Simulation summary

- C$_{10}$H$_{8}$N$_{2}$O$_{6}$V$_{2}$Zn (P$\bar{1}$, #2): r2SCAN+rVV10 shifted to the HSE06 gap refractive index at 589 nm for light polarized at 36° to b 1.81, principal index of refraction at λ = 589 nm with vibration direction 33° from c 2.06, index of refraction at 589 nm along a principal axis tilted 46° from a 2.24
- NiRhIrPd (P4mm, #99): DFT-r2SCAN maximum spin moment within an atomic sphere 0.70 Bohr magnetons
- MgPt$_{5}$Ag$_{2}$ (I4/mmm, #139): DFT-r2SCAN shear modulus of elasticity 58.3 GPa, Young modulus 158 GPa, Poisson coefficient 0.36, density ρ 16.1 g cm⁻³, hydrostatic bulk modulus 185 GPa, universal anisotropy index (5G_V/G$_{R}$ + K$_{V}$/K$_{R}$ − 6) 0.81
- CuTi$_{2}$(PO$_{4}$)$_{3}$ (R$\bar{3}$c, #167): DFT-r2SCAN ab-plane hole mass 38 m_e, hole eff. mass (c direction) 13 m_e
- TlCuCl2F (#140): DFT-r2SCAN ab-plane hole mass 0.55 m_e, hole eff. mass (c direction) 0.64 m_e
- Ni$_{6}$RhPt$_{5}$ (Immm, #71): DFT-r2SCAN N(E$_{F}$) 1.06 per eV per atom
- Sn4Sb3Se (Cmmm): r2SCAN+rVV10 imaginary dielectric function ε$_{2}$ (interband only) at 0.5 eV 104, imaginary dielectric function ε$_{2}$ (interband only) at 0.75 eV 72, imaginary dielectric function ε$_{2}$ (interband only) at 1 eV 33, imaginary dielectric function ε$_{2}$ (interband only) at 1.25 eV 43, imaginary dielectric function ε$_{2}$ (interband only) at 1.5 eV 52, imaginary dielectric function ε$_{2}$ (interband only) at 2 eV 30
- CaAl$_{2}$Se$_{4}$ (Cccm, #66): r2SCAN+SOC spin-splitting energy ΔE (VB) 0.00 meV, spin-splitting parameter α of the valence band 0.00 eV Å, magnitude of the conduction-band spin splitting 0.00 meV, coefficient α of the linear-in-k spin splitting in the conduction band 0.00 eV Å
- TiFe$_{2}$P$_{2}$ (P$\bar{3}$m1, #164): DFT-r2SCAN reflectance (λ = 450 nm) 49 %, reflectance (λ = 550 nm) 49 %, reflectance (λ = 633 nm) 50 %, reflectance (λ = 650 nm) 50 %
- C$_{8}$H$_{6}$Br$_{2}$Cu$_{2}$N$_{4}$ (P2$_{1}$/c, #14): r2SCAN+rVV10 shifted to the HSE06 gap static index of refraction (electronic only) 2.28, high-frequency dielectric constant ε$_{∞}$ 5.19, index of refraction n for 589 nm light 2.76, long-wavelength birefringence 0.589, birefringence at 589 nm 1.331, E$_{onset}$ (direct absorption, α = 1/μm) 1.79 eV
- Ni3Zn2Ga (P4/mmm): DFT-r2SCAN resistivity × MFP, worst axis 10.7 ×10⁻¹⁶ Ω m²
- NbPtZn (Immm, #71): DFT-r2SCAN shear modulus of elasticity 80.9 GPa, Young modulus 214 GPa, Poisson coefficient 0.32, density ρ 12.8 g cm⁻³, hydrostatic bulk modulus 202 GPa, universal anisotropy index (5G_V/G$_{R}$ + K$_{V}$/K$_{R}$ − 6) 0.68
- MgFe$_{3}$Cr$_{2}$V(PO$_{4}$)$_{6}$ (P1, #1): r2SCAN+U V/N 12 Å^3/atom
- Rb$_{2}$Bi$_{2}$O$_{5}$ (P1, #1): DFT-r2SCAN electron density-of-states effective mass 2.0 m_e, effective density of states at the conduction band edge at 300 K 7.3e+19 cm^-3, energy separation to the next conduction band 1.78 eV, m$_{h}$* 11 m_e, m*$_{DOS}$,h 17 m_e, N$_{v}$ at 300 K 1.7e+21 cm^-3
- BaAu$_{4}$Ga (C2/m, #12): DFT-r2SCAN reflectance (λ = 450 nm) 58 %, reflectance (λ = 550 nm) 66 %, reflectance (λ = 633 nm) 67 %, reflectance (λ = 650 nm) 67 %
- BaAg$_{2}$Al$_{6}$ (P4/mmm, #123): DFT-r2SCAN unscreened plasma frequency 5.79 eV, √⟨v_F²⟩ 9.62 ×10⁵ m/s, ρλ 15.2 ×10⁻¹⁶ Ω m², min. plasma freq. 3.35 eV, ω$_{p}$,max 6.68 eV, product of resistivity and electron mean free path along the most favourable axis 12.1 ×10⁻¹⁶ Ω m²